DFT results

According to ωB97X-D3(BJ), gaseous CF2ClI (name: chlorodifluoroiodomethane) has a zero-point vibrational energy of 0.335 eV, a minimum harmonic frequency ω_min of 191 cm⁻¹ and a highest harmonic frequency ω_max of 1165 cm⁻¹. At the ωB97X-D3(BJ) level, gaseous GaH3(SMe2) (name: (dimethyl sulfide)trihydridogallium) shows a zero-point vibrational energy of 2.685 eV. At the ωB97X-D3(BJ) level, gaseous SiHF⁻ (doublet, anion of: fluorosilylene) shows a zero-point vibrational energy of 0.205 eV. At the ωB97X-D3(BJ) level, gaseous HfCl2(OH) (name: dichloro(hydroxo)hafnium) shows a zero-point vibrational energy of 0.396 eV, a minimum harmonic frequency ω_min of 54 cm⁻¹ and a highest harmonic frequency ω_max of 4009 cm⁻¹. At the ωB97X-D3(BJ) level, gaseous SiCl2Br⁺ (singlet, cation of: bromodichlorosilyl radical) shows a zero-point vibrational energy of 0.150 eV. According to ωB97X-D3(BJ), gaseous ZrF3(NMe2)⁺ (doublet, cation of: (dimethylamido)trifluorozirconium) has a zero-point vibrational energy of 2.348 eV. At the ωB97X-D3(BJ) level, gaseous PH2Et⁺ (doublet, cation of: ethylphosphine) shows a zero-point vibrational energy of 2.273 eV. According to ωB97X-D3(BJ), gaseous Zn(SH)⁺ (singlet, cation of: (sulfanyl)zinc) has a zero-point vibrational energy of 0.240 eV.